compound & case & theory & remark & result \\
\hline
Re-doped 2H-WSe2 (P63/mmc) with 2% of W sites substituted (3.2×10²⁰ cm⁻³) & bulk layered crystal, periodic array of neutral dopants, at the undoped r2SCAN+rVV10 lattice, site symmetry mm2, no spin-orbit coupling & r2SCAN on r2SCAN+rVV10 geometries & not checked against measurements; another form is close in energy, and other methods may prefer it & change in VBM energy due to doping, with the host atom cores as reference -0.014 eV; Bloch character retained by the valence band edge 99 %; Re character of the VBM 1.5 %; exchange splitting of the valence band maximum (minority minus majority spin) 0.016 eV; ΔE_C on doping (host-core aligned) -0.002 eV; Bloch spectral weight of the CB edge 81 % \\
outward diffusion of B at the Cu(100) surface & 1.7 B atoms/nm², from its most stable site up to 2.15 Å deep to that on the surface & r2SCAN+rVV10 + harmonic transition-state theory on rescaled rev-vdW-DF2 geometries and vibrations & not checked against measurements; a host atom moved far off its site; metastable, as a structure with a displaced host atom lies lower & log₁₀(k/s⁻¹) at 200 °C 11.2; log₁₀(k/s⁻¹) at 300 °C 11.5; log₁₀(k/s⁻¹) at 400 °C 11.7 \\
Mo-doped cubic SrTiO3 (Pm-3m) with 6.25% of the Ti sites substituted (1.0×10²¹ cm⁻³) & periodic array of neutral dopants, at the undoped r2SCAN lattice, site symmetry m-3m, no spin-orbit coupling & TASK on r2SCAN geometries & not checked against measurements; another form is close in energy, and other methods may prefer it; its carriers are neither clearly free nor bound & energy shift on doping of the lowest component of the split valence band maximum in the minority-spin channel -0.152 eV; share of the valence-band-edge spectral weight in its lowest-energy split component (minority spin) 9 %; dopant-induced shift ΔE of the second-lowest sublevel of the minority-spin valence-band edge -0.050 eV; VBM spectral weight in the second lowest of its split levels (minority spin) 90 % \\
chlorinated monoclinic HfO2(-111) surface at a Cl coverage of 9.2 nm⁻² & ligand transfer Cl* + CF3COOH → CF3COO* + HCl, which hands CF3COO to a top Hf atom (originally bonded to 4 O and 3 Cl), 1.31 nm² cell & transition-state theory on ωB97M-V//r2SCAN+rVV10 & r2SCAN+rVV10 missed its lab check on barriers; a lower path may exist; includes the strain of a crowded layer & log10 of the rate per vacant site in s⁻¹ for barrier crossing from the gas phase, 1 Torr and 150 °C -12.3; log10 of the rate per vacant site in s⁻¹ for barrier crossing from the gas phase, 1 Torr and 250 °C -9.9; log10 of the rate per vacant site in s⁻¹ for barrier crossing from the gas phase, 1 Torr and 350 °C -8.3; lg(k/s⁻¹) at 150 °C, reactant already adsorbed -6.3; lg(k/s⁻¹) at 250 °C, reactant already adsorbed -2.9; lg(k/s⁻¹) at 350 °C, reactant already adsorbed -0.6 \\
ZrO2:In (Pca2₁, 6.25% cation-site substitution, 1.56% of O sites vacant for charge balance) & (111) film at -2% biaxial strain, one quasi-random Zr30In2O63 cell, uniform polarization reversal through the tetragonal structure & HSE06 on r2SCAN+rVV10 geometries & not checked against measurements & energy barrier for polarization reversal 21.6 meV per formula unit \\
gaseous SiMe3(hfac) & name: (hexafluoroacetylacetonato)trimethylsilane & binary-encounter-Bethe (BEB) theory on Hartree-Fock orbitals with an ωB97M-V threshold & this method missed its lab check & maximum total ionisation cross section by electron impact 25.5 Å² \\
layered hexagonal (held flat) AlN with Ca on 16.7% of the cation sites and Zr on 16.7% of the cation sites & clamped to the wurtzite phase's (0001) plane at +1% biaxial strain, one quasi-random Al32Ca8Zr8N48 cell & DFT (LDA) & not checked against measurements & a-axis lattice constant 3.318 angstrom; lattice constant c 4.533 angstrom \\
bare CoSi2(111) slab whose topmost trilayer is Si–Co–Si & O atom (bonded to H and C, and to Si of the surface) of intact adsorbed tBuOH, coverage 0.91 per nm² & r2SCAN+rVV10 & - & r(O-H) 0.98 angstrom; r(O-C) 1.52 angstrom; O–Si bond length to the surface 1.88 angstrom; z coordinate relative to the highest non-hydrogen atom of the slab without adsorbate 1.7 angstrom \\